First-principles data

Crystal, Space group, System, Method, Remark, Result
ordered W0.5Mo0.5SSe, "P-6m2, hexagonal", -, GFN1-xTB (tight binding), doubtful: it relaxed to a cell whose proportions differ from the given one's by over 8%, single-crystal elastic constant C13 10.44 GPa; single-crystal elastic constant C33 89.88 GPa; single-crystal elastic constant C44 12.13 GPa; Poisson's ratio (Voigt–Reuss–Hill average) 0.250
CoNiIn2, "P4/mmm, tetragonal", -0.8% isotropic strain within the (001) plane, PBEsol, -, volume per atom 14.7 Å3/atom